Simulation summary

W on Ga's site with added H near the interface of amorphous Al2O3 on β-Ga2O3(-201), 7.0 Å into the β-Ga2O3 from interface 1
functional: TASK
remark: one site in one model; shallow levels aren't counted; the passivant doesn't stay bonded at the defect; its depth differs with its charge
favored defect charge state with the Fermi level at EV of β-Ga₂O₃: 4 e
thermodynamically stable charge state with Fermi level at the conduction band edge of β-Ga₂O₃: 0.00 e

single O vacancy in the near-interface region of an amorphous SiO₂/(010)-oriented β-Ga₂O₃ structure, 0.8 Å into the β-Ga2O3 from interface 1, at a site bonded to 2 Ga + 1 Si
functional: HISS
remark: one site in one model; shallow levels aren't counted; includes a wider rearrangement of the stack
favored defect charge state with the Fermi level at EV of β-Ga₂O₃: 2 e
thermodynamically stable charge state with Fermi level at the conduction band edge of β-Ga₂O₃: 0.00 e